Calculated properties

Formula; System; Functional; Remark; Result
amorphous SiO2 surface with an OH density of 4.1 nm⁻²; "reaction Ru(chd)(CO)3 → Ru(chd)(CO)2* + CO (Ru(chd)(CO)3 = tricarbonyl(1,3-cyclohexadiene)ruthenium) at a full inhibitor layer of trimethoxy(propyl)silane (bound by Si(nPr)(OMe)3 + H* → SiC5H13O2* + CH4O; 2.8 per nm²), at a gas pressure of 10 Pa, in a 1.45 nm² simulation cell"; transition-state theory on optB88-vdW//r²SCAN+rVV10; "not checked against measurements; from a constrained structure, not a true saddle; one patch of a glass that a learned potential made; the final products' energy is unknown; the slab has a lower form; with estimated vibrations"; "log₁₀ of the net reaction rate per surface site (s⁻¹) at 150 °C, side reactions ignored -41.9; log₁₀ of the net reaction rate per surface site (s⁻¹) at 250 °C, side reactions ignored -33.9; log₁₀ of the net reaction rate per surface site (s⁻¹) at 350 °C, side reactions ignored -28.5"
pristine W(110); reaction MoO2(acac)2 → MoO2(acac)* + acac* (MoO2(acac)2 = bis(acetylacetonato)dioxomolybdenum), at a gas pressure of 10 Pa, in a 1.48 nm² simulation cell; transition-state theory on optB88-vdW//r²SCAN+rVV10; "r2SCAN+rVV10 missed its lab check on sticking probabilities; a higher saddle may lie on the way; other bonds change too; the adsorbed molecule has a nearly broken bond; the product can fall back, so it assumes a further step that takes 1 s; with estimated vibrations"; "log₁₀ of the net reaction rate per surface site (s⁻¹) at 150 °C, side reactions ignored 3.5; log₁₀ of the net reaction rate per surface site (s⁻¹) at 250 °C, side reactions ignored 2.6; log₁₀ of the net reaction rate per surface site (s⁻¹) at 350 °C, side reactions ignored 1.9; log₁₀ of the net reaction rate per surface site (s⁻¹) at 450 °C, side reactions ignored 1.5"
pristine Ru(0001); "reaction Hf(NMe2)4 → C8H23HfN4* + H* (by C-H scission; Hf(NMe2)4 = tetrakis(dimethylamido)hafnium) at a full inhibitor layer of thiophene (bound by thiophene → C4H4S*; 2.5 per nm²), at a gas pressure of 10 Pa, in a 1.57 nm² simulation cell"; transition-state theory on r²SCAN+rVV10; "not checked against measurements; assumes that the H is carried off; with estimated vibrations"; "log₁₀ of the net reaction rate per surface site (s⁻¹) at 150 °C, side reactions ignored 1.4; log₁₀ of the net reaction rate per surface site (s⁻¹) at 250 °C, side reactions ignored -0.2; log₁₀ of the net reaction rate per surface site (s⁻¹) at 350 °C, side reactions ignored -1.2"
amorphous Si3N4, surface groups: 4.3 NH2/nm² + 4.3 NH/nm²; reaction NH2* + AcOH → OAc* + NH3 (AcOH = acetic acid), at a gas pressure of 10 Pa, in a 1.16 nm² simulation cell; transition-state theory on HSE06-D3(BJ)//r²SCAN+rVV10; "r2SCAN+rVV10 missed its lab check on sticking probabilities; an unconfirmed saddle; its edge-sharing tetrahedra may be unusually reactive; one patch of a glass that a learned potential made; the slab has a lower form; with estimated vibrations"; "log₁₀ of the net reaction rate per surface site (s⁻¹) at 150 °C, side reactions ignored 0.6; log₁₀ of the net reaction rate per surface site (s⁻¹) at 250 °C, side reactions ignored 0.4; log₁₀ of the net reaction rate per surface site (s⁻¹) at 350 °C, side reactions ignored 0.2; log₁₀ of the net reaction rate per surface site (s⁻¹) at 450 °C, side reactions ignored 0.1"